According to r2SCAN+rVV10, monoclinic (P21/c) ZrO2 with Pr on 6.25% of the cation sites and compensating vacancies on 1.56% of the O sites (stress-free, one quasi-random Zr30Pr2O63 cell) (remark: not checked against measurements) has a total energy difference with respect to the polar Pca2_1 polymorph of -12.1 meV per formula unit. According to HSE06 on r2SCAN+rVV10 geometries, tetragonal P42/nmc ZrO2 with Sc and Mo substituting 6.25% and 3.12% of the cations, respectively (cell and ions relaxed to zero stress, single Zr29Sc2MoO64 SQS cell) (remark: the same calculation in r2SCAN+rVV10 missed its lab check) has a total energy difference with respect to the polar Pca2_1 polymorph of 16.4 meV per formula unit.